Computed values

c-[C(C(CH2)(CH3))CHCHC(CH3)(O)CHCH]* → c-[C(C(CH)(CH3))CHCHC(CH3)(O)CHCH]* + H* on Ru(10-11) by rev-vdW-DF2 → C–H distance in the transition state, breaking bond 1.62 Å, rigid-slab imaginary frequency at the first-order saddle point, given as a positive number 896 cm⁻¹, net QTAIM charge on the adsorbate in the transition state -1.31 e, ΔE_ZPE‡ for the forward reaction -0.14 eV
acac* + O* → CH3C(O)CC(CH3)O* + OH* on the Mo(110) surface, acac: acetylacetonate by rev-vdW-DF2 → C–H distance in the transition state, breaking bond 1.62 Å, H–O distance in the transition state, forming bond 1.31 Å, rigid-slab imaginary frequency at the first-order saddle point, given as a positive number 1610 cm⁻¹, net QTAIM charge on the adsorbate in the transition state -2.71 e, ΔE_ZPE‡ for the forward reaction -0.15 eV